Formula	Symmetry	Method	Inverse range of the screening [Å⁻¹]
beta-ZrNCl	-	a fit to the RPA's screening (on r2SCAN's bands)	1.37
Li2ZnCl4	Cmmm	a fit to the RPA's screening (on r2SCAN's bands)	1.31
γ-CuI	F-43m	a fit to the RPA's screening (on r2SCAN's bands)	1.23
K4Ca(CN2)3	Im-3m	a fit to the RPA's screening (on r2SCAN's bands)	1.34